Relaxed structures from a DFT study of interstitial H at the perfect basal screw dislocation in GaN (P63mc)

They can include metastable forms and reference structures, such as a clean host or a free molecule. Learned potentials proposed many of the starting structures, and made any amorphous part.

The defect in the dipole's cell (Ga288HN288, charge +1), relaxed in r2SCAN:
577
Lattice="16.6421 -15.5336 1.5917 16.5744 15.5336 -1.592 0 0 12.7345" pbc="T T T"
N 23.27 7.44 -0.71
Ga 10.374 8.061 -0.602
N 12.215 7.439 -0.464
Ga 21.435 8.1 -0.532
N 21.439 10.048 -0.502
Ga 12.226 10.651 -0.461
N 21.435 4.868 -0.44
Ga 12.22 5.491 -0.415
N 17.74 7.459 -0.417
Ga 15.899 8.091 -0.398
N 15.906 10.039 -0.391
Ga 17.743 10.684 -0.394
N 15.904 4.862 -0.323
Ga 17.735 5.512 -0.342
N 17.743 12.633 -0.314
Ga 15.906 13.266 -0.278
N 12.202 2.259 -0.192
N 17.723 2.273 -0.172
Ga 15.887 2.914 -0.165
N 15.928 -0.321 0.118
Ga 17.75 0.327 0.08
N 21.467 -0.329 0.156
Ga 12.235 0.314 0.171
N 3.862 2.279 0.217
Ga 29.752 2.911 0.209
N 17.769 -2.903 0.315
Ga 15.926 -2.272 0.29
Ga 23.258 0.346 0.3
N 12.243 -2.921 0.382
Ga 21.471 -2.29 0.424
N 10.427 -0.325 0.371
N 26.036 2.228 0.371
Ga 10.411 -2.269 0.526
N 10.402 -5.502 0.644
Ga 7.608 2.903 0.568
N 7.611 4.853 0.623
Ga 26.056 5.492 0.616
Ga 23.308 -4.891 0.705
N 23.291 -2.939 0.717
Ga 6.702 -4.842 0.928
Ga 24.242 2.9 0.943
N 24.22 4.84 0.935
Ga 24.204 8.091 0.861
N 27.03 -5.525 0.987
N 6.692 -2.89 0.96
Ga 9.444 5.48 0.976
N 9.434 7.432 0.973
Ga 27.053 -2.306 1.131
N 20.502 7.461 1.07
Ga 13.139 8.079 1.137
N 13.148 10.027 1.137
Ga 20.507 10.686 1.107
N 28.88 -2.935 1.241
Ga 4.857 -2.266 1.175
N 9.391 2.247 1.242
N 13.146 4.855 1.199
Ga 20.498 5.517 1.152
N 14.979 7.45 1.193
Ga 18.662 8.099 1.166
N 18.669 10.047 1.187
Ga 14.984 10.672 1.205
Ga 6.645 0.354 1.321
N 20.47 2.271 1.324
N 18.664 4.872 1.252
Ga 14.978 5.501 1.256
N 14.988 12.621 1.298
Ga 18.665 13.272 1.285
N 27.108 -0.36 1.353
N 4.84 -0.316 1.396
N 14.964 2.267 1.44
Ga 13.129 2.908 1.389
Ga 18.64 2.925 1.395
N 32.549 -0.318 1.482
Ga 1.159 0.332 1.495
Ga 28.902 0.311 1.475
N 15.008 -13.263 1.738
N 18.681 -0.318 1.699
Ga 14.99 0.319 1.689
Ga 20.492 0.338 1.684
Ga 18.681 -12.609 1.761
N 13.171 -0.326 1.776
N 28.828 2.259 1.797
Ga 4.795 2.929 1.849
N 18.696 -10.658 1.919
Ga 15.014 -10.031 1.925
N 15.006 -2.912 1.897
Ga 13.167 -2.275 1.946
Ga 18.688 -2.272 1.9
N 13.177 -10.676 1.988
Ga 20.533 -10.021 2.009
N 15.006 -8.081 1.993
Ga 18.693 -7.44 2.013
N 18.696 -5.487 2
Ga 15.006 -4.862 1.989
N 20.529 -2.9 2.016
N 24.33 -0.334 2.044
Ga 9.442 0.318 1.954
N 6.59 2.245 2.033
Ga 27.004 2.906 1.957
N 20.532 -8.071 2.108
Ga 13.166 -7.449 2.057
N 13.169 -5.501 2.069
Ga 20.535 -4.859 2.081
N 9.464 -8.093 2.225
Ga 9.472 -4.855 2.248
N 9.463 -2.906 2.159
N 26.994 4.848 2.171
Ga 6.662 5.489 2.207
Ga 24.24 -7.462 2.327
N 24.25 -5.507 2.312
Ga 24.262 -2.277 2.297
N 7.635 -5.492 2.496
Ga 7.641 -2.253 2.541
Ga 23.269 5.501 2.534
N 23.269 7.448 2.471
Ga 26.089 -4.877 2.558
N 10.387 4.847 2.606
Ga 10.369 8.075 2.578
Ga 21.432 8.101 2.646
N 26.08 -2.924 2.669
N 23.189 2.255 2.66
N 21.426 4.884 2.744
N 12.21 7.444 2.72
N 21.438 10.049 2.68
Ga 12.217 10.662 2.72
N 3.926 -2.898 2.766
N 7.688 -0.311 2.757
Ga 10.374 2.904 2.832
Ga 12.218 5.495 2.768
Ga 17.732 5.514 2.836
N 17.739 7.46 2.764
Ga 15.898 8.093 2.784
N 15.906 10.04 2.793
Ga 17.743 10.684 2.788
Ga 29.796 -2.28 2.86
Ga 26.072 0.306 2.905
Ga 21.387 2.944 2.875
N 15.901 4.864 2.859
N 17.742 12.633 2.869
Ga 15.906 13.267 2.905
N 29.812 -0.331 3.047
Ga 3.906 0.344 3.038
N 12.201 2.259 2.99
N 17.714 2.274 3.006
Ga 15.879 2.917 3.015
N 2.085 -0.313 3.06
Ga 31.63 0.323 3.096
N 17.761 -13.256 3.333
Ga 15.931 -12.617 3.344
N 15.913 -0.322 3.299
N 21.429 -0.316 3.347
Ga 17.729 0.329 3.254
Ga 23.21 0.385 3.336
Ga 12.233 0.314 3.352
N 3.862 2.279 3.401
Ga 29.754 2.912 3.397
N 15.936 -10.667 3.505
Ga 17.773 -10.024 3.517
N 17.765 -2.905 3.499
Ga 15.922 -2.273 3.473
N 26.003 2.245 3.537
N 21.462 -10.653 3.602
Ga 12.256 -10.034 3.603
N 17.77 -8.073 3.598
Ga 15.928 -7.444 3.585
N 15.931 -5.494 3.584
Ga 17.768 -4.858 3.581
N 12.244 -2.92 3.565
Ga 21.464 -2.28 3.609
N 10.426 -0.325 3.554
N 12.238 -8.086 3.657
Ga 21.466 -7.441 3.713
N 21.471 -5.484 3.692
Ga 12.242 -4.866 3.666
Ga 10.411 -2.268 3.709
Ga 10.4 -7.446 3.801
N 10.403 -5.498 3.828
Ga 7.609 2.904 3.752
N 7.612 4.854 3.806
Ga 26.057 5.503 3.797
N 23.301 -8.089 3.895
Ga 23.311 -4.852 3.875
N 23.299 -2.889 3.874
Ga 24.203 8.096 4.043
Ga 6.702 -4.842 4.11
N 6.693 -2.89 4.143
Ga 24.228 2.942 4.103
N 24.217 4.873 4.115
N 27.019 -5.506 4.161
Ga 9.442 5.487 4.157
N 9.431 7.441 4.153
Ga 27.031 -2.275 4.301
Ga 20.486 5.535 4.33
N 20.498 7.474 4.252
Ga 13.136 8.084 4.318
Ga 18.657 8.106 4.349
N 13.144 10.032 4.315
Ga 20.506 10.688 4.289
N 28.861 -2.923 4.42
Ga 4.858 -2.265 4.358
N 9.392 2.247 4.426
N 13.144 4.857 4.381
N 18.655 4.881 4.434
Ga 14.976 5.504 4.438
N 14.977 7.453 4.375
N 18.667 10.051 4.37
Ga 14.981 10.675 4.386
N 27.045 -0.328 4.483
Ga 6.646 0.354 4.504
N 20.443 2.288 4.507
N 14.982 12.624 4.479
Ga 18.665 13.273 4.468
N 4.841 -0.316 4.58
Ga 28.861 0.314 4.639
N 14.961 2.268 4.623
Ga 13.127 2.91 4.572
Ga 18.614 2.936 4.575
N 32.551 -0.318 4.667
Ga 1.16 0.333 4.679
Ga 20.428 0.358 4.841
N 15.01 -13.262 4.924
Ga 18.683 -12.608 4.946
N 18.644 -0.32 4.878
Ga 14.981 0.32 4.872
N 13.165 -0.326 4.959
N 28.81 2.262 4.976
Ga 4.796 2.931 5.032
N 18.697 -10.657 5.103
Ga 15.016 -10.03 5.11
N 15.004 -2.913 5.08
Ga 13.165 -2.275 5.13
Ga 18.681 -2.275 5.085
Ga 9.444 0.318 5.139
Ga 26.985 2.905 5.13
N 13.179 -10.675 5.174
Ga 20.534 -10.017 5.192
N 15.006 -8.081 5.177
Ga 13.166 -7.448 5.242
Ga 18.693 -7.438 5.197
N 18.698 -5.485 5.184
Ga 15.005 -4.862 5.173
N 20.528 -2.893 5.204
N 24.34 -0.325 5.22
N 6.59 2.245 5.217
N 20.534 -8.066 5.291
N 13.168 -5.501 5.253
Ga 20.537 -4.854 5.265
N 9.464 -2.904 5.342
N 9.465 -8.084 5.407
Ga 9.473 -4.852 5.432
N 26.988 4.848 5.352
Ga 6.663 5.492 5.388
Ga 24.238 -7.446 5.507
N 24.244 -5.485 5.491
Ga 24.256 -2.264 5.485
N 7.635 -5.488 5.679
Ga 26.088 -4.863 5.739
Ga 7.642 -2.252 5.725
Ga 23.263 5.517 5.718
N 23.265 7.46 5.655
N 26.076 -2.908 5.85
N 23.162 2.338 5.799
N 10.387 4.848 5.787
Ga 10.37 8.075 5.757
Ga 21.428 8.109 5.83
N 3.926 -2.896 5.949
N 7.689 -0.31 5.941
N 21.412 4.914 5.926
N 12.21 7.445 5.902
N 17.738 7.466 5.948
N 21.437 10.055 5.864
Ga 12.218 10.664 5.902
Ga 29.788 -2.275 6.037
Ga 10.375 2.905 6.016
N 15.898 4.866 6.042
Ga 12.218 5.496 5.952
Ga 17.727 5.521 6.021
Ga 15.896 8.095 5.967
N 15.905 10.043 5.974
Ga 17.741 10.687 5.971
Ga 26.059 0.315 6.086
Ga 21.345 2.99 6.051
N 17.741 12.635 6.051
Ga 15.904 13.268 6.085
N 2.085 -0.312 6.244
N 29.796 -0.325 6.21
Ga 3.907 0.344 6.222
Ga 23.059 0.486 6.238
N 12.202 2.26 6.176
N 17.705 2.277 6.193
Ga 15.871 2.919 6.2
Ga 31.62 0.323 6.271
Ga 17.707 0.332 6.439
N 17.761 -13.255 6.517
Ga 15.931 -12.616 6.529
N 15.9 -0.323 6.482
N 21.382 -0.304 6.507
Ga 12.235 0.315 6.539
N 3.863 2.28 6.584
Ga 29.743 2.912 6.576
N 15.937 -10.667 6.69
Ga 17.773 -10.023 6.701
N 12.244 -2.919 6.75
N 17.761 -2.906 6.683
Ga 15.918 -2.273 6.657
N 10.427 -0.325 6.739
N 25.985 2.247 6.719
N 21.463 -10.652 6.785
Ga 12.252 -10.035 6.786
N 12.236 -8.086 6.841
N 17.769 -8.072 6.782
Ga 15.928 -7.444 6.77
N 15.93 -5.494 6.768
Ga 17.766 -4.858 6.765
Ga 21.467 -2.277 6.797
Ga 21.468 -7.437 6.896
N 21.476 -5.478 6.876
Ga 12.242 -4.865 6.85
Ga 10.412 -2.268 6.894
Ga 7.608 2.904 6.934
Ga 10.399 -7.443 6.986
N 10.403 -5.495 7.012
N 7.612 4.854 6.989
Ga 26.053 5.504 6.979
N 23.303 -8.086 7.075
Ga 23.315 -4.838 7.063
N 23.308 -2.863 7.078
Ga 24.201 8.095 7.23
N 27.021 -5.507 7.337
Ga 6.702 -4.841 7.295
N 6.693 -2.889 7.327
Ga 24.218 2.947 7.28
N 24.212 4.877 7.292
Ga 9.443 5.485 7.34
N 9.433 7.438 7.334
N 20.496 7.485 7.438
Ga 4.857 -2.265 7.542
Ga 27.032 -2.275 7.486
Ga 20.479 5.551 7.52
Ga 13.138 8.082 7.501
Ga 18.655 8.11 7.534
N 13.146 10.03 7.496
Ga 20.506 10.688 7.475
N 28.864 -2.921 7.602
N 9.392 2.247 7.609
N 13.146 4.855 7.565
N 18.652 4.885 7.617
Ga 14.978 5.504 7.625
N 14.979 7.452 7.56
N 18.665 10.055 7.554
Ga 14.982 10.676 7.569
N 27.053 -0.326 7.652
Ga 6.646 0.354 7.688
N 20.438 2.298 7.687
N 14.985 12.624 7.662
Ga 18.663 13.272 7.651
N 4.841 -0.316 7.764
N 32.545 -0.316 7.843
Ga 28.868 0.315 7.813
N 14.964 2.269 7.812
Ga 13.129 2.909 7.758
Ga 18.606 2.942 7.761
Ga 1.156 0.332 7.86
Ga 20.392 0.366 8.022
N 15.001 -13.262 8.105
Ga 18.683 -12.608 8.13
N 13.169 -0.326 8.147
N 18.625 -0.323 8.054
Ga 14.987 0.32 8.065
N 28.803 2.262 8.158
Ga 4.796 2.93 8.215
N 18.697 -10.657 8.287
Ga 15.013 -10.031 8.293
N 15.005 -2.911 8.267
Ga 13.165 -2.274 8.316
Ga 18.679 -2.276 8.267
Ga 9.444 0.318 8.323
Ga 26.976 2.904 8.313
N 13.175 -10.675 8.356
Ga 20.534 -10.018 8.374
N 15.005 -8.081 8.361
Ga 13.164 -7.449 8.426
Ga 18.693 -7.438 8.381
N 13.168 -5.501 8.437
N 18.696 -5.485 8.368
Ga 15.005 -4.862 8.358
Ga 20.536 -4.857 8.447
N 20.528 -2.896 8.384
N 6.591 2.245 8.4
N 20.534 -8.067 8.471
N 9.463 -2.905 8.527
N 26.982 4.845 8.534
N 9.463 -8.084 8.59
Ga 9.472 -4.853 8.618
Ga 6.663 5.489 8.571
Ga 24.239 -7.451 8.688
N 24.25 -5.49 8.672
Ga 24.287 -2.29 8.719
N 24.448 -0.389 8.72
N 23.267 7.448 8.842
N 7.633 -5.489 8.864
Ga 26.1 -4.879 8.925
Ga 7.641 -2.252 8.909
Ga 23.268 5.499 8.909
Ga 10.375 8.061 8.941
N 26.106 -2.936 9.042
N 23.164 2.36 8.951
N 10.388 4.848 8.97
Ga 21.431 8.103 9.019
N 21.437 10.051 9.049
N 3.925 -2.896 9.133
N 7.689 -0.31 9.125
N 21.41 4.919 9.107
Ga 12.221 5.491 9.136
N 12.216 7.439 9.086
N 17.74 7.464 9.134
Ga 12.226 10.657 9.087
Ga 29.792 -2.276 9.218
Ga 22.992 0.511 9.249
Ga 10.375 2.904 9.199
Ga 21.343 3 9.232
N 15.903 4.864 9.228
Ga 17.733 5.518 9.211
Ga 15.898 8.094 9.152
N 15.905 10.042 9.159
Ga 17.742 10.687 9.157
N 17.741 12.635 9.236
Ga 26.139 0.315 9.294
Ga 15.904 13.267 9.27
N 2.083 -0.312 9.425
N 29.799 -0.325 9.389
Ga 3.905 0.344 9.405
N 12.202 2.259 9.36
N 17.72 2.277 9.385
Ga 15.882 2.916 9.39
Ga 31.623 0.323 9.452
N 21.371 -0.314 9.645
Ga 17.737 0.331 9.644
N 17.759 -13.256 9.698
Ga 15.928 -12.617 9.709
N 15.919 -0.32 9.674
Ga 12.235 0.315 9.724
Ga 15.922 -2.271 9.843
N 3.862 2.279 9.767
Ga 29.744 2.911 9.756
N 15.936 -10.667 9.872
Ga 17.772 -10.024 9.884
N 12.244 -2.92 9.934
N 17.765 -2.901 9.871
N 10.428 -0.325 9.923
N 26.003 2.238 9.917
N 21.463 -10.653 9.968
Ga 12.247 -10.037 9.97
N 12.235 -8.088 10.024
N 17.769 -8.073 9.965
Ga 15.928 -7.444 9.953
N 15.932 -5.493 9.951
Ga 12.241 -4.867 10.034
Ga 17.768 -4.856 9.95
Ga 21.476 -2.281 9.973
Ga 21.464 -7.446 10.079
N 21.47 -5.489 10.058
Ga 10.411 -2.268 10.078
Ga 7.608 2.903 10.118
Ga 10.396 -7.449 10.172
N 10.402 -5.5 10.197
Ga 23.311 -4.871 10.248
N 7.612 4.854 10.173
Ga 26.045 5.483 10.166
N 23.303 -8.089 10.257
N 23.306 -2.907 10.278
Ga 24.202 8.091 10.414
N 27.032 -5.526 10.521
Ga 6.701 -4.841 10.479
N 6.692 -2.889 10.511
Ga 24.214 2.871 10.501
N 24.207 4.825 10.484
Ga 9.444 5.481 10.525
N 9.436 7.434 10.521
N 20.5 7.472 10.627
Ga 4.857 -2.266 10.726
Ga 27.05 -2.291 10.677
N 13.148 4.854 10.75
Ga 20.493 5.532 10.718
N 14.98 7.45 10.744
Ga 13.139 8.078 10.686
Ga 18.66 8.104 10.72
N 13.148 10.026 10.683
N 18.667 10.05 10.738
Ga 20.507 10.686 10.659
N 28.879 -2.928 10.788
N 9.391 2.247 10.792
N 18.663 4.875 10.804
Ga 14.979 5.501 10.808
Ga 14.984 10.673 10.755
N 14.989 12.622 10.848
Ga 18.664 13.272 10.836
N 4.84 -0.316 10.947
N 27.089 -0.337 10.871
Ga 6.645 0.353 10.872
N 20.479 2.285 10.874
Ga 13.131 2.908 10.942
N 32.545 -0.317 11.027
H 24.437 -0.22 10.963
Ga 1.156 0.331 11.043
Ga 28.894 0.313 11.007
N 14.966 2.267 10.995
Ga 18.641 2.928 10.953
Ga 14.991 0.32 11.248
Ga 20.516 0.352 11.246
N 15.002 -13.262 11.286
Ga 18.681 -12.609 11.312
N 13.171 -0.326 11.33
N 18.697 -0.311 11.25
N 28.819 2.26 11.343
Ga 4.795 2.929 11.399
N 13.174 -10.676 11.538
N 18.696 -10.659 11.47
Ga 15.012 -10.031 11.476
N 15.005 -8.082 11.544
Ga 15.005 -4.862 11.541
N 15.005 -2.912 11.45
Ga 13.166 -2.275 11.499
Ga 18.692 -2.266 11.451
Ga 9.443 0.318 11.506
Ga 26.991 2.9 11.502
Ga 20.533 -10.022 11.558
Ga 13.165 -7.45 11.609
Ga 18.693 -7.439 11.564
N 13.169 -5.502 11.62
N 18.698 -5.486 11.551
Ga 20.537 -4.858 11.63
N 20.533 -2.895 11.562
N 6.59 2.245 11.584
N 20.532 -8.072 11.655
N 9.462 -2.906 11.71
N 26.988 4.843 11.72
N 9.46 -8.099 11.775
Ga 9.471 -4.854 11.801
Ga 6.662 5.486 11.756
Ga 24.241 -7.463 11.873
N 24.254 -5.504 11.86
Ga 24.299 -2.411 11.91
N 24.518 -0.491 11.939
N 7.634 -5.492 12.048
Ga 26.115 -4.912 12.11
Ga 7.641 -2.253 12.093
Ga 23.275 5.49 12.089
N 26.13 -2.976 12.227
N 23.222 2.19 12.214
N 10.388 4.846 12.156
N 3.926 -2.898 12.317
N 7.688 -0.311 12.309
Ga 29.797 -2.28 12.408
Ga 10.375 2.903 12.383
Ga 21.42 2.921 12.429
Ga 26.204 0.293 12.537
N 2.082 -0.313 12.61
N 29.808 -0.329 12.588
Ga 3.905 0.343 12.589
Ga 31.629 0.322 12.642
N 17.759 -13.256 12.882
Ga 15.929 -12.617 12.892
N 15.935 -10.668 13.055
Ga 17.772 -10.024 13.067
N 17.77 -8.074 13.149
Ga 15.929 -7.444 13.136
N 15.932 -5.494 13.134
Ga 17.769 -4.856 13.132
N 21.462 -10.654 13.152
Ga 12.25 -10.037 13.153
N 12.236 -8.088 13.208
N 21.465 -5.496 13.242
Ga 12.241 -4.868 13.217
Ga 21.462 -7.45 13.263
N 23.302 -8.092 13.443
Ga 10.397 -7.452 13.352
